First-principles data

Q: What does HSE give for antifluorite K2Se?
A: The calculated least direct gap is 3.13 eV.

Task: estimate the r²SCAN result for orthorhombic Bi2SiO5 [Cmc2_1].
Answer: calculated least direct gap 3.29 eV

Q: What does HSE give for barium niobium oxide (Ba4Nb6O19) [I23]?
A: The calculated least direct gap is 2.63 eV.

Task: estimate the HSE result for Be7C2N2 [Pmma].
Answer: calculated least direct gap 2.31 eV

Task: estimate the HSE result for Sc2C3N6 [P6_3/mcm].
Answer: calculated least direct gap 3.92 eV

Task: estimate the r²SCAN result for Sr15B4N14 [P4].
Answer: calculated least direct gap 0.21 eV

Task: estimate the HSE result for silver copper niobium telluride (AgCu2NbTe4) [P-42m].
Answer: calculated least direct gap 2.03 eV

Q: What does HSE give for Zn8B12O25 [Cm]?
A: The calculated least direct gap is 3.93 eV.

Q: What does HSE give for AgTaF8 [Cmmm]?
A: The calculated least direct gap is 2.57 eV and the calculated band gap with spin-orbit coupling is 2.57 eV.

Task: estimate the HSE result for terbium iron selenide (Tb2FeSe4) [Pnma] (remark: 4f levels left out).
Answer: calculated least direct gap 2.28 eV

Q: What does HSE give for SiAs2 [Pnma]?
A: The calculated least direct gap is 1.87 eV and the calculated band gap with spin-orbit coupling is 1.85 eV.

Task: estimate the HSE result for yttrium indium oxide (Y2In4O9) [P-3c1].
Answer: calculated least direct gap 3.10 eV